First-principles data

DFT-r2SCAN predicts that MnAl2Sn (space group No. 59) has a net magnetization of 0.0 μB per atom.